Simulation summary

ZnMgSSe (P6_3mc); WC; ΔH_f -1.0 eV/atom
C5H4P2O3Se2 (P-1), at 2 GPa; r2SCAN+D4; volume per atom 13 Å3/atom